DFT results

Task: estimate the GGA-PBEsol result for Al1 Mn1 V2 (space group P42/mmc, tetragonal) (in the V2MoAl lattice).
Answer: optical reflectance for 589 nm light 62.92 %, real refractive index (589 nm) 2.963, 589 nm extinction coefficient 4.032, real refractive index (193 nm) 1.292 and 193 nm extinction coefficient 1.904

Task: estimate the r²SCAN result for BaAg2As2 (space group I4/mmm) (-0.8% uniaxial strain along [001]).
Answer: optical reflectance for 589 nm light 39.04 %, real refractive index (589 nm) 3.050, 589 nm extinction coefficient 1.900, real refractive index (193 nm) 1.389 and 193 nm extinction coefficient 1.841

Q: What does r²SCAN give for Co2 Ni1 Si5 Ti1 (space group P3m1, trigonal) (+1.6% axial strain along [11-20] at fixed cross-section)?
A: The optical reflectance for 589 nm light is 42.24 %, the real refractive index (589 nm) is 3.853, the 589 nm extinction coefficient is 1.770, the real refractive index (193 nm) is 1.835 and the 193 nm extinction coefficient is 2.814.

Task: estimate the r²SCAN result for Mg2 Pd1 Sr1 (space group Cmcm, orthorhombic) (in the SrMg2Cu lattice).
Answer: optical reflectance for 589 nm light 66.01 %, real refractive index (589 nm) 1.288, 589 nm extinction coefficient 3.150, real refractive index (193 nm) 0.703 and 193 nm extinction coefficient 1.119

Q: What does GGA-PBEsol give for Pd1 Pt3 Si8 (space group Pm-3m, cubic)?
A: The optical reflectance for 589 nm light is 44.11 %, the 589 nm extinction coefficient is 2.118 and the 193 nm extinction coefficient is 2.210.

Task: estimate the GGA-PBEsol result for silver gallium oxide (space group Pna21, orthorhombic).
Answer: optical reflectance for 589 nm light 15.64 %, real refractive index (589 nm) 2.224, 589 nm extinction coefficient 0.388, real refractive index (193 nm) 1.909 and 193 nm extinction coefficient 0.731

Task: estimate the WC result for silver gallium telluride (space group P-4m2, tetragonal).
Answer: optical reflectance for 589 nm light 29.84 %, real refractive index (589 nm) 3.204, 589 nm extinction coefficient 0.770, real refractive index (193 nm) 1.155 and 193 nm extinction coefficient 2.081
In experiments on AgGaTe2 (chalcopyrite, I-42d), the refractive index is 3.3.

Q: What does r²SCAN give for Ba2 Cu1 Fe1 O3 S1 (space group P4/nmm, tetragonal) (biaxially strained by -2.4% in the (100) plane)?
A: The optical reflectance for 589 nm light is 20.33 %, the real refractive index (589 nm) is 2.636, the 589 nm extinction coefficient is 0.115, the real refractive index (193 nm) is 2.041 and the 193 nm extinction coefficient is 0.980.